At the DFT-PBEsol level, MnP-type NiSi (Pnma) shows a room-temperature resistivity of 8.6 μΩ cm. Experiment gives it a resistivity of 20.2 μΩ cm (293 K).